DFT results

gas-phase ligand exchange between TaBr5 and Si2H6 to form TaHBr4 and SiH3SiH2Br; ωB97M-V//ωB97X-D3(BJ) (remark: not checked against measurements); reaction enthalpy ΔHr (298 K) 22.4 kJ/mol; ΔG of reaction at 100 °C and 1 bar 11.4 kJ/mol; ΔG of reaction at 200 °C and 1 bar 8.5 kJ/mol; ΔG of reaction at 300 °C and 1 bar 5.7 kJ/mol; ΔG of reaction at 400 °C and 1 bar 2.8 kJ/mol
gas-phase reaction CH3CH(OH)CH2NCH2 → CH3C(CH2)OH + CH2NH; r²SCAN-D4//PBE0-D3(BJ) (remark: not checked against measurements); heat of reaction, ΔH, at 298 K 63.2 kJ/mol
gas-phase reaction cyclo[CH(CH3)CH2CH2CH2CH2] → cyclo[C(CH3)CH2CH2CH2CH2] + H; RPBE//PBE0-D3(BJ) (remark: not checked against measurements); heat of reaction, ΔH, at 298 K 356.6 kJ/mol
gas-phase reaction SiBr3N(CH3)2 → SiBr2N(CH3)2 + Br; PBE0-D3(BJ) (remark: not checked against measurements); heat of reaction, ΔH, at 298 K 365.5 kJ/mol; ΔrS at 298 K, 1 bar 142 J/(mol K)
gas-phase ligand exchange between InCl3 and Al(C2H5)3 to form In(C2H5)Cl2 and Al(C2H5)2Cl; PBE0-D3(BJ)//ωB97X-D3(BJ) (remark: not checked against measurements); reaction enthalpy ΔHr (298 K) -80.0 kJ/mol
gas-phase reaction SiHMe(OEt)2 + HF → SiMeF(OEt)2 + H2; PBE0-D3(BJ); ΔrH(298 K) -143.2 kJ/mol; molar reaction entropy Δ_rS_m at 298 K and 1 bar -25 J/(mol K)
gas-phase reaction RuCp2 + SiH(NH2)3 → RuHCp + Si(NH2)3(cyclo[CHCHCHCHCH]), second reactant: a molecular model of a hydride on nitride; surface modeled: silicon nitride; PW6B95-D3(BJ)//ωB97X-D3(BJ) (remark: not checked against measurements); reaction enthalpy ΔHr (298 K) 349.8 kJ/mol
gas-phase reaction Zn(OMe)2 + H2S → Zn(OMe)(SH) + MeOH; CCSD(T)//PBE0-D3(BJ) (remark: not checked against measurements); ΔrH(298 K) -58.6 kJ/mol